Simulation summary

* Heusler TiRu2Al [Fm-3m], point defect Li_Ru, 1-in-16 replacement: r²SCAN (remark: doubtful: it includes the strain energy of another functional's geometry) substitution energy 1.1 eV
* InAlS3 [R-3]: r2SCAN0 theoretical widest gap near the Fermi level 3.713 eV, theoretical gap between filled and empty levels 3.713 eV
* AlIn3As4 [P-43m], point defect Zn_Al, 1-in-4 replacement: MACE-MPA-0 (machine-learned potential) substitution energy 0.3 eV
* iron(II) chloride(1 0 0) surface [P42/mnm], 5.9 Å slab: PBE (remark: not the ground state) mean distance to the nearest neighbour 2.363 Å, distance between the film's outermost nuclei 5.208 Å, shortest distance between two atoms 2.361 Å
* TiPtSi2(0 1 0) surface [Pmc21], 14.0 Å slab: LDA (remark: doubtful: it includes the strain energy of another functional's geometry) surface energy 1.7 J/m2
* RhNiAs [P4/nmm], (100) surface, 7.1 Å film: PBEsol surface energy 1.8 J/m2
* HfTiSi4 [P2/c], point defect Ta_Ti, 1-in-4 replacement: PBE lattice constant a 6.094 Å, lattice constant b 4.942 Å, lattice constant c 6.084 Å, mean distance from the doped site to its 10 nearest neighbours 2.739 Å, change in volume per atom 0.203 %
* NbWS3Te [P3m1], point defect As_S (site 2 of 3), 1-in-12 replacement: revTPSS (remark: doubtful) density of states within about 0.4 eV of the Fermi level 0.490 states/eV per atom
* α-stannous oxide, two-dimensional (2D) nanosheet, 1-layer slab: PBE+D3(BJ) ionization energy 5.4 eV; vs observed: SnO (P4/nmm): ionisation energy 4.65 eV (film, p-type, measured in air, photoelectron spectroscopy in air)
* A-type yttrium(III) oxide(11-20) surface, 5.5 Å slab: HSE06@PBE ionization energy 5.1 eV
* BaPb3S4O12 [Pm]: optB88-vdW (remark: doubtful: it includes the strain energy of another functional's geometry) energy of mixing from PbSO3 and BaSO3 in the Pnma structure 3.920 meV/atom
* Si3Ge2Sn(0 1 0) surface [Imm2], film thickness: 8.1 Å, termination: H: MACE-MPA-0 (machine-learned potential) surface energy relative to the bulk and H2 molecules 0.162 J/m²
* BiSbSe3, two-dimensional (2D) nanosheet: PBE energy of formation -0.3 eV/atom
* boron monoarsenide [P63/mmc], two-dimensional (2D) nanosheet, thickness of 2 layers: rev-vdW-DF2 mean distance to the nearest neighbour 1.956 Å, height between the outermost atoms 3.663 Å, mean spacing of the layers 3.650 Å
* TaWN2 [P3m1]: PBE density of states within about 0.2 eV of the Fermi level 0.742 states/eV per atom, mean Fermi velocity 2.776 10⁵ m/s
* bismuth antimonide(11-20) surface [R3m], 11.2 Å slab: PBE0@PBE (remark: doubtful: the step to a band edge, which was taken from another method's bands, may not hold here) electron affinity 4.0 eV